Crystal  Symmetry  Case  observed  Method  Computed energy band gap [eV]
Ge4TeSe3  R3m  at 2 GPa  -  MS2  0.0
Al4Ga3P5As2  R3m  -  -  PBEsol  0.8
YScGa2N4  P4/mmm  on the lattice of YScAl2N4  -  LDA  0.0
AlB5N3P3  P-6m2  -  -  LDA  0.5
AuTe2I  Pmma  -2% biaxial strain in the (001) plane  -  PBE  0.0
ThRu2  Fd-3m  -1% biaxial strain in the (001) plane  unstrained ThRu2 (Fd-3m): band gap = 0 eV (a metal, no gap)  r2SCAN  0.0
CuSn3O4  P4mm  +1% biaxial strain in the (001) plane  -  r²SCAN+rVV10  0.0
antifluorite K2Se  -  -  -  GW (G0W0 from PBE)  3.9
Hf3ZrSe8  C2/m  -  -  PBE+D3(BJ)  0.2
InAlO3  R3m  -  -  LDA  0.5
LiInAsCl  P-6m2  -  -  PBEsol  0.0
Bi2Se3  -  two-dimensional crystal  -  PBE+D3(BJ)  0.9
SnGeSi2O8  Cmmm  -  -  PBE+D3  1.8
NaLiNb2Se6  R32  -  -  PBE  0.0
CoCu  P63/mmc  -  -  rSCAN  0.0
ZrSnO4  Pc  -  -  HSE06@PBE  4.5